DFT results

DFT (r2SCAN) run on MgNiO2 (P4/mmm) finished: shear modulus = 122 GPa, Young's modulus = 301 GPa
DFT (r2SCAN) run on BaSrCe2O6 (R3) finished: shear modulus = 36 GPa, Young's modulus = 95 GPa
DFT (r2SCAN) run on LiC (Immm) finished: shear modulus = 30 GPa, Young's modulus = 73 GPa
DFT (r2SCAN) run on trilithium hexafluoroaluminate (R3, rhombohedral) finished: shear modulus = 38.1 GPa, Young's modulus = 97 GPa
r²SCAN+U run on Mn5O8(OH)2 (Cm, monoclinic) finished: shear modulus = 101 GPa, Young's modulus = 252 GPa
DFT (r2SCAN) run on Ni3S4 (Fd-3m) finished: shear modulus = 51 GPa, Young's modulus = 132 GPa
DFT (r2SCAN) run on Ni3AuSi6 (R-3m) finished: shear modulus = 64.9 GPa, Young's modulus = 172 GPa
DFT (r2SCAN) run on TiTa2Be2 (P4/mbm, tetragonal), spin-paired calculation finished: shear modulus = 94 GPa, Young's modulus = 238 GPa
DFT (r2SCAN) run on LiGe2N3 (Cmc21, orthorhombic) finished: shear modulus = 95 GPa, Young's modulus = 230 GPa
r²SCAN+rVV10 run on Cs3GaF6 (C2/m, monoclinic) finished: shear modulus = 7 GPa, Young's modulus = 19 GPa
DFT (r2SCAN) run on LuRu2Si2 (I4/mmm) finished: shear modulus = 84.2 GPa, Young's modulus = 217 GPa
DFT (r2SCAN) run on VTc2Ga (Fm-3m, cubic) finished: shear modulus = 94 GPa, Young's modulus = 250 GPa
DFT (r2SCAN) run on EuB8O7N4 (P1) finished: shear modulus = 43 GPa, Young's modulus = 109 GPa
DFT (r2SCAN) run on Ag2AuTl2In4 (I4/mmm, tetragonal) finished: shear modulus = 15 GPa, Young's modulus = 40 GPa
r²SCAN+rVV10 run on AlSbO3 (R-3, rhombohedral) finished: shear modulus = 35 GPa, Young's modulus = 85 GPa
DFT (r2SCAN) run on NiZnAs (F-43m, cubic) finished: shear modulus = 30 GPa, Young's modulus = 82 GPa
r²SCAN+rVV10 run on tripotassium arsenide (P63/mmc, hexagonal) finished: shear modulus = 8 GPa, Young's modulus = 20 GPa
DFT (r2SCAN) run on Rh3PtBi2Sb2 (Pm), no spin finished: shear modulus = 42 GPa, Young's modulus = 113 GPa
DFT-PBE run on V7S8 (P-3m1) finished: shear modulus = 83 GPa, Young's modulus = 189 GPa
DFT (r2SCAN) run on L10 PtZn (P4/mmm) finished: shear modulus = 72 GPa, Young's modulus = 192 GPa
DFT-PBE run on half-Heusler ZrNiBi finished: shear modulus = 37 GPa, Young's modulus = 99 GPa
DFT (r2SCAN) run on TiNbIn2 (P4/mmm, tetragonal) finished: shear modulus = 60 GPa, Young's modulus = 156 GPa
DFT (r2SCAN) run on Rb2NaRhF6 (Fm-3m, cubic) finished: shear modulus = 28 GPa, Young's modulus = 70 GPa
DFT-PBE run on HoLuS2 (R-3m, rhombohedral) finished: shear modulus = 42 GPa, Young's modulus = 111 GPa